Crystal  Space group  System  Functional  Remark  Result
Li2Cs2B2P4O15  P-1  -  DFT-r2SCAN  -  valence-band separation Ev1 − Ev2 0.01 eV
Y-Rh-Al compound Y6Rh2Al  Immm  -  DFT-r2SCAN  -  average volume per atom 25.7 Å3/atom
La5Bi4Sb (lanthanum bismuth antimonide)  I4/m  -  r²SCAN+rVV10  -  electronic density of states N(EF) with SO coupling 0.16 per eV per atom
LiCaWF8 (lithium calcium tungsten fluoride)  I-4  -  r²SCAN+U  -  nearest-neighbour Li–F distance 1.88 angstrom; nearest-neighbour W–F distance 1.97 angstrom; nearest-neighbour Ca–F distance 2.32 angstrom
Mn-Co-Ga compound MnCoGa2  I4/mmm  -  DFT-r2SCAN  -  n(Mn 3d) per atom summed over filled states 5.7; mean energy of the filled manganese 3d states measured from the Fermi level -2.87 eV; n(Co 3d) per atom summed over filled states 7.9; mean energy of the filled cobalt 3d states measured from the Fermi level -2.10 eV; n(Ga 4s) per atom summed over filled states 1.1; mean energy of the filled gallium 4s states measured from the Fermi level -7.58 eV
Sc2Ni2Si (scandium nickel silicide)  Immm  -  DFT-r2SCAN  -  interband imaginary permittivity ε″ at 0.5 eV 37; interband imaginary permittivity ε″ at 0.75 eV 35; interband imaginary permittivity ε″ at 1 eV 24; interband imaginary permittivity ε″ at 1.25 eV 22; interband imaginary permittivity ε″ at 1.5 eV 23; interband imaginary permittivity ε″ at 2 eV 16
C16H14Br2N2  P21/c  -  r²SCAN+rVV10  -  energy above the convex hull 291 meV atom⁻¹; cohesion energy 4.94 eV/atom; crystallographic density Dx 1.85 g/cm^3
Mg-Ni-Sn compound MgNi4Sn  F-43m  -  DFT-r2SCAN  -  D(EF) 1.00 per eV per atom
MgV3P4O14  P21/c  -  r²SCAN+U  -  magnetization M 0.00 μ_B/atom
MgNi3F8 (magnesium nickel fluoride)  R-3m  -  r²SCAN+U+rVV10  -  depth of the other spin channel's band edge below the valence band maximum 0.03 eV; energy of the other spin channel's band edge above the conduction band minimum 0.56 eV
Cs2WOCl5  I4mm  -  r²SCAN+U+rVV10  -  density-of-states mass of conduction electrons 6.2 m_e; Nc at 300 K 3.9e+20 cm⁻³; gap to the next-higher conduction band in the same spin channel 0.01 eV; hole effective mass mh* 11 m_e; hole density-of-states effective mass 6.4 m_e; effective density of states in the valence band at 300 K 4.1e+20 cm⁻³
La-Zn-Ga compound La2ZnGa7  P-4m2  -  DFT-r2SCAN  -  distance between nearest gallium atoms 2.47 angstrom; nearest-neighbour Zn–Ga distance 2.58 angstrom; nearest-neighbour La–Ga distance 3.35 angstrom
YTaO4 (yttrium tantalate)  P21/c  -  DFT-r2SCAN  -  hole effective mass at 4° from the c axis 2.2 m_e; mh* (∥ b) 2.4 m_e; effective mass of holes at 4° to the bc-plane normal 6.9 m_e
Ru-Ga-Al compound Ru4Ga3Al  Pmmm  -  DFT-r2SCAN  metallic, and in good metals electrons carry most of the heat  Pugh's ratio B/G 2.09; longitudinal wave speed cL 6.11 km/s; S-wave velocity VS 3.30 km/s; vm 3.69 km/s; Debye temperature 462 K; minimum lattice thermal conductivity 1.3 W/mK
LiPbF3 (lithium lead fluoride)  R3c  -  DFT-r2SCAN  -  n(Pb 6s) per atom summed over filled states 1.9; lead 6s band centre (filled states only, valence band top at zero) -4.28 eV; n(Pb 6p) per atom summed over filled states 0.7; lead 6p band centre (filled states only, valence band top at zero) -2.95 eV; n(F 2p) per atom summed over filled states 5.7; fluorine 2p band centre (filled states only, valence band top at zero) -2.18 eV
C7H4N4S  P21/c  -  r²SCAN+rVV10  -  electron effective mass m* 5.80 m_e
FrSeO2Cl  P21/m  -  r²SCAN+rVV10 shifted to the HSE06 gap  -  long-wavelength index of refraction 1.88; electronic dielectric constant 3.54; n at 589 nm 1.99; birefringence in the long-wavelength limit 0.411; optical anisotropy Δn (589 nm) 0.607; direct-transition absorption onset at α = 1 × 10⁴ cm⁻¹ 3.17 eV
MnSn3S6  P21/m  119Sn Mössbauer spectrum  DFT-r2SCAN  -  average Mössbauer isomer shift (IS) referenced to CaSnO3 or SnO2 2.08 mm/s
Ca-Ni-Pt-Sn compound Ca2NiPtSn4  Amm2  -  DFT-r2SCAN  -  average QTAIM atomic volume of Ca 14.4 Å3; average QTAIM atomic volume of Ni 17.6 Å3; average QTAIM atomic volume of Pt 26.5 Å3; average QTAIM atomic volume of Sn 26.7 Å3
CsAuSe4 (cesium gold selenide)  Cmcm  -  r²SCAN+rVV10  -  average QTAIM atomic volume of Cs 38.5 Å3; average QTAIM atomic volume of Au 26.8 Å3; average QTAIM atomic volume of Se 31.7 Å3
Sc-Mn-Cu-Ga compound ScMnCu4Ga2  P4/mmm  -  DFT-r2SCAN  -  interband imaginary permittivity ε″ at 0.5 eV 26; interband imaginary permittivity ε″ at 0.75 eV 24; interband imaginary permittivity ε″ at 1 eV 24; interband imaginary permittivity ε″ at 1.25 eV 26; interband imaginary permittivity ε″ at 1.5 eV 29; interband imaginary permittivity ε″ at 2 eV 15
Sc3Ru5Si2  P4/mbm  -  DFT-r2SCAN  -  calculated electronic band gap 0.00 eV
C3H8Cl5N2NaO2Os  P-1  189Os Mössbauer resonance  r²SCAN+rVV10  -  osmium isomer shift δIS (rel. to Ir-189 source) 0.81 mm/s
Ba2Fe3B5  C2  -  DFT-r2SCAN  -  formation energy from the elements 0.01 eV/atom
C6H8MnO4S2  P21212  -  r²SCAN+rVV10  -  hole density-of-states effective mass 12 m_e; effective density of states in the valence band at 300 K 1.1e+21 cm⁻³; separation of the two highest valence bands in the VBM spin channel 0.01 eV
Ca2Zn6Ge3 (calcium zinc germanide)  P-62m  -  DFT-r2SCAN  -  formation energy from the elements -0.37 eV/atom
Ba2CaGaTe5  Cmc21  -  r²SCAN+rVV10 shifted to the HSE06 gap  -  refractive index along the a axis at 589 nm 2.66; refractive index nb at 589 nm 1.93; n (E ∥ c, λ = 589 nm) 2.48
MnZnSb (manganese zinc antimonide)  P21/m  -  DFT-r2SCAN  -  worst-axis resistivity scaling figure of merit ρ0 × λ 62.1 ×10⁻¹⁶ Ω m²
Sc2PtSb (scandium platinum antimonide)  Amm2  -  DFT-r2SCAN  -  perceptual lightness L* 77; a* coordinate in CIELAB color space -5; b* coordinate in CIELAB colour space 5; CIELAB chroma 7
Pb3GeBr8  R-3m  -  r²SCAN+SOC  -  valence-band spin splitting 0.00 meV; k-linear spin-splitting coefficient of the valence band 0.00 eV Å; conduction-band spin splitting Δc 0.00 meV; spin-splitting strength α in the conduction band 0.00 eV Å
ZrCaGeO5  P-1  -  DFT-r2SCAN  -  conduction-band effective mass at 11° to the b direction 0.48 m_e; electron effective mass me* at 20° from the (001) normal 0.56 m_e; electron mass 34° off the a-axis 0.79 m_e
Zr3CuS (zirconium copper sulfide)  Cmcm  -  DFT-r2SCAN  -  average QTAIM atomic volume of Zr 17.4 Å3; average QTAIM atomic volume of Cu 23.1 Å3; average QTAIM atomic volume of S 20.9 Å3